Formula & Symmetry & Case & Theory & Remark & Result \\
\hline
monoclinic P21/c Hf0.5Zr0.5O2 with 6.25% cation-site Mg doping and 3.12% of O sites vacant for charge compensation & - & coherent with the (111) plane of the polar phase at +2% biaxial strain, in its own most stable orientation, one SQS supercell (Hf15Zr15Mg2O62) & r2SCAN+rVV10 & not checked against measurements & total energy difference with respect to the Pca2_1 ferroelectric film 3.5 meV per formula unit \\
a-Ga-Zn-O (cation ratio Ga:Zn = 5:1) & - & O atom (bonded to 2 Ga and 1 Zn at 1.82 to 1.99 Å) (the lower in coupling of 2 such), quenched, defect-free, sample ID 3 & r2SCAN with semicore states & such values missed their lab check; a learned potential made the glass & ¹⁷O NMR quadrupolar coupling parameter C_Q 5.74 MHz \\
IGZO & R3m & Ce_In defect, ordered model, q = +1, n_def = 1×10²⁰ cm⁻³, without phonon-carrier scattering & r2SCAN + T-matrix and Boltzmann transport & this method missed its lab check on dopants that give free carriers; the defect's scattering is probably a little low; the real, disordered material conducts heat much less well & mean inverse phonon lifetime at 0.5 THz from defect-induced force-constant changes alone 0.0095 ns⁻¹; mean inverse phonon lifetime at 1 THz from defect-induced force-constant changes alone 0.13 ns⁻¹; mean inverse phonon lifetime at 1.5 THz from defect-induced force-constant changes alone 0.67 ns⁻¹; mean inverse phonon lifetime at 2 THz from defect-induced force-constant changes alone 2.5 ns⁻¹; mean inverse phonon lifetime at 3 THz from defect-induced force-constant changes alone 33 ns⁻¹; mean inverse phonon lifetime at 4 THz from defect-induced force-constant changes alone 36 ns⁻¹ \\
gaseous TiCl4(SMe2) & - & name: tetrachloro(dimethyl sulfide)titanium & G0W0@ωB97X-D3(BJ)//ωB97X-D3(BJ) & not checked against measurements & binding energy of occupied level 13, counted from the highest, with levels of like energy grouped 20.6 eV; binding energy of occupied level 14, counted from the highest, with levels of like energy grouped 23.7 eV; binding energy of occupied level 15, counted from the highest, with levels of like energy grouped 24.4 eV; binding energy of occupied level 16, counted from the highest, with levels of like energy grouped 24.9 eV; binding energy of occupied level 17, counted from the highest, with levels of like energy grouped 26.1 eV \\
reaction Pt(CH3)2(CO)2* → Pt(CH2)(CH3)(CO)2* + H* on Si-terminated PtSi(011) (axes b < a < c) precovered with 2.5 H per nm² & - & slab area 1.58 × 10⁻¹⁴ cm² per cell & harmonic transition-state theory on optB88-vdW//rev-vdW-DF2 & the same calculation in rev-vdW-DF2 missed its lab check on clean surfaces' barriers; it may split as it lands; may be too fast, as any rise to the separated fragments isn't counted & lg(k_fwd/s⁻¹) at 200 °C -1.5; lg(k_fwd/s⁻¹) at 300 °C 1.0; lg(k_fwd/s⁻¹) at 400 °C 2.7 \\
amorphous SiOₓ with x = 1.75 (modelled as Si40O70) & - & reaction Si-Si + NH3 → Si-NH2 + H-Si of one molecule with one Si-Si bond, at one 2.37 Å bond picked for a low transition state, with the attacked Si bonded to 2 O and 2 Si, and the leaving Si to 3 O and 1 Si at angles of 103°, 112° and 117° to the bond & r2SCAN+rVV10 & this method missed its lab check on reaction energies; the glass is a bond-switching model; other bonds change too & change in Gibbs free energy on reaction at 1 bar per gaseous species and 25 °C 0.29 eV; change in Gibbs free energy on reaction at 1 bar per gaseous species and 400 °C 0.96 eV; change in Gibbs free energy on reaction at 1 bar per gaseous species and 900 °C 1.81 eV \\
4H-carborundum & - & Be_Si-Sc_Si associate, 4H polytype, charge 0, spin 1/2, on the quasi-cubic site of Si and the quasi-cubic site of Si, about C1 symmetry, nucleus: Si with 3 C at 1.81 to 1.83 Å, 2.93 Å from the atom with the most spin & PBEsol on HSE06 geometries & the isotropic part lacks core polarization & ²⁹Si a_iso -9.56 MHz; b(²⁹Si) (A∥ = a + 2b) -5.82 MHz \\
fluorinated β-Ga2O3(010), with 11.6 F per nm² & - & ligand transfer F* + SiHCl(CH3)2 → H* + SiFCl(CH3)2, which hands H to a top Ga atom (originally bonded to 3 F and 2 O), 1.37 nm² cell & r2SCAN+rVV10 & this method missed its lab check on barriers; a more strongly bound state lies off this path; the surface is metastable, as it has a lower form & effective activation energy Ea,eff (largest uphill climb from any state to a later one, desorption included) 0.99 eV \\
Y-doped Pbcn HfO2 (6.25 cat.% Y) with compensating O vacancies on 1.56% of O sites & - & coherent with the (001) plane of the polar phase at -2% biaxial strain, in its own most stable orientation, one SQS supercell (Hf30Y2O63) & HSE06 on r2SCAN+rVV10 geometries & not checked against measurements & ΔE_HOMO relative to the polar Pca2_1 film, aligned at the anions -0.33 eV; conduction band edge relative to that of the polar Pca21 film, with levels aligned at the anions -0.26 eV \\
In on As's site near the interface of HfO2 on In-terminated InAs(001) & - & 8.2 Å into the InAs from interface 1, the upper cation-terminated (001) face of InAs against HfO2, at a site bonded to 4 In & HISS & one site in one model; one charge is only metastable; the same calculation in HSE06 missed its lab check & trap energy ET − EV for the 0/-1 transition, with respect to the InAs valence band 0.66 eV; trap energy ET − EV for the -1/-2 transition, with respect to the InAs valence band 1.02 eV \\
bare Mo(110) & - & band of the in-plane vibration of H bonded to three Mo (mixed with the up-and-down vibration of H bonded to three Mo; the higher in wavenumber of 2 such; one mode per cell) at the reacting site after the step Et* → CH2=CH2* + H* (earlier: Et is adsorbed alone), 1.1 nm² cell & r2SCAN+rVV10 & not checked against measurements; the product may have lower forms & out-of-plane IR intensity per cell 0.2 km/mol \\
polar orthorhombic (Pca21) Hf0.5Zr0.5O2 with Ti on 12.5% of the cation sites & - & (001)-oriented film at -2% biaxial strain, single Hf14Zr14Ti4O64 special quasirandom structure, lowest unconstrained polarization-switching path found for 32 formula units & r2SCAN+rVV10 & - & VTS per cation 32.12 Å3; computed energy band gap (at the transition state) 3.39 eV \\